* cubic Ba2AuBi in Fm-3m: r2SCAN+rVV10 net magnetic moment μ 0.00 μB per atom
* monoclinic Dy2NiRuO6 in P21/c: DFT (r2SCAN) (remark: 4f moments left out) net magnetic moment μ 0.00 μB per atom
* tetragonal TbMn4Al8 in I4/mmm: DFT (r2SCAN) (remark: 4f moments left out) net magnetic moment μ 0.00 μB per atom
* monoclinic CaLaAl3O7 in P21: hybrid DFT (HSE06) net magnetic moment μ 0.00 μB per atom